Ti3MoCo2Si3 (Amm2, #38) by PBEsol → density of states N(E) averaged over approximately EF ± 0.2 eV 0.566 states/eV per atom